Simulation summary

[r2SCAN] Ce2Ni5C3 (space group P4/mbm), Si substituting for C (7-fold site), 1 in 12 (remark: doubtful): density of states within about 0.4 eV of the Fermi energy = 0.690 states/eV per atom, spin polarization near EF = -0.31 %, net μ_spin per cell = 0.400 μB, highest spin moment of any atom = 0.777 μB
[LDA] Ag1 Cr1 S4 Ti1 (space group P2/m): highest spin moment of any atom = 2.873 μB
[PBEsol] Al1 Cr1 Fe2 (space group P4/mmm): a-axis length = 2.763 Å, lattice parameter c = 5.716 Å, volumetric mass density = 7.254 g/cm³, mean nearest-neighbour (NN) spacing = 2.407 Å, separation of the closest pair of atoms = 2.392 Å
[r2SCAN+SOC] Sc3 Se1 (space group P1), neutral C interstitial defect (C_i), 32-atom cell: density of states within about 0.4 eV of the Fermi energy = 0.969 states/eV per atom
[v2-sregTM] ε-Ti2N (space group P42/mnm), Nb substituting for Ti, 1 in 16: density of states within about 0.4 eV of the Fermi energy = 0.490 states/eV per atom
[r2SCAN] Ag1 Al1 Mg2 Te4 (space group I-42m), Zn replacing Al (ZnAl), 1 in 5: energy of substitution = 1.26 eV
[SCAN+rVV10] (11-20)-oriented Mg1 Pb2 S1 Se2 surface (space group P3m1), 10.2 Å film: ionization energy = 5.06 eV
[HISS] (1 0 0)-oriented ordered InP0.5As0.5 surface (space group Pmn21), 10.6 Å film (remark: doubtful: it includes the strain energy of another functional's geometry): surface energy = 0.68 J/m2
[r2SCAN] cubic perovskite PbGeO3 (remark: doubtful: the gap is so narrow that the bands may be crossed or inverted): calculated bandgap energy = 0.12 eV; vs expt.: PbGeO3 (phase not stated): optical gap = 3.94 eV (powder, nanostructure, flower-like microstructures of nanorods 100-300 nm wide, optical absorption edge)
[PBEsol] Zr2TiC (space group P-6m2), N substituting for C, 1 in 8: energy of substitution = -2.11 eV
[r2SCAN+rVV10] (1 0 0)-oriented Cd2 O4 Sn1 surface (space group C2/m), 10.0 Å film: calculated bandgap energy = 1.28 eV
[SG4] CaLaZn (space group I4mm), (110) surface, 12.7 Å film: calculated bandgap energy = 0.00 eV
[r2SCAN] (1 0 1)-oriented Ir3 Si1 surface (space group I4/mcm), 8.7 Å film: work function φ = 5.12 eV
[r2SCAN] Hf2 N7 Nb3 Zr2 (space group C2/m): mean atomic volume = 11.4 A^3/atom
[HISS] ZrTiPt2Si2 (space group Pmc21), Cu substituting for Pt (next to 2 Pt, 4 Si, 4 Ti and 2 Zr), 1 in 8: density of states within about 0.4 eV of the Fermi energy = 0.251 states/eV per atom
[HSE06] Ag2 Ca1 Cu9 (space group C2/m): density of states within about 0.4 eV of the Fermi energy = 0.259 states/eV per atom
[N12] (1 1 0)-oriented Au5 Cu1 Sn4 surface (space group I4), 5.9 Å film (remark: doubtful): density of states within about 0.2 eV of the Fermi energy = 0.387 states/eV per atom
[PBEsol] Au3 Ni2 Ti3 (space group P-62m), Hg replacing Au (HgAu), 1 in 9: density of states within about 0.4 eV of the Fermi energy = 0.931 states/eV per atom
[MS-B86bl] (11-20)-oriented Mo1 Nb1 W4 surface (space group P3m1), 9.0 Å film: work function φ = 4.56 eV
[PBEsol] Ca3 Ga1 O1 (space group Pm-3m), Ge replacing Ga (GeGa), 1 in 8 (remark: doubtful): density of states within about 0.4 eV of the Fermi energy = 0.530 states/eV per atom
[HSE06] Ga1 Hf2 Mn3 (space group R-3m), neutral antisite Mn on the Ga sublattice (MnGa), 24-atom cell: density of states within about 0.4 eV of the Fermi energy = 0.534 states/eV per atom, spin polarization near EF = -23.40 %, highest spin moment of any atom = 3.394 μB
[PBEsol] F8 Sr1 Y2 (space group P4/mmm), neutral F self-interstitial (F_i), 33-atom cell, from the pure elements: ΔEf = 0.72 eV
[LDA] Ge2 Mo1 V2 (space group P4/mbm): density of states within about 0.4 eV of the Fermi energy = 0.901 states/eV per atom
[PBEsol] B4 Hf1 Y1 (space group P-3m1), Zr replacing Hf (ZrHf), 1 in 9: energy of substitution = 0.05 eV